vanadium trifluoride (P6/mmm, No. 191) by r²SCAN+U → theoretical density 2.86 g/cm³, decomposition energy ΔE_d (compound minus competing phases) 15 meV per atom [expt.: VF3 (hexagonal, R-3c): density = 3.363 g/cm³]
vanadyl arsenate (Cc, No. 9), element: Li by r2SCAN → average voltage V_ave on Li uptake 3.63 V, Li intercalation capacity 126 mAh/g
Nb3 Si1 (Cmcm, No. 63), compare: mixture by BEEF-vdW → E_f (BEEF-vdW) -0.403 eV per atom, BEEF-vdW ensemble standard deviation of the formation energy 0.113 eV per atom, spread in the energy relative to the mixture of competing phases 17 meV per atom, ensemble probability of stability against decomposition into its competing phases 0.0 %
FeCoTlAs2 (P4/nmm) by r2SCAN → theoretical density 7.71 g/cm³, cohesive energy per atom 3.51 eV per atom, N(E_F) 0.309 per eV per atom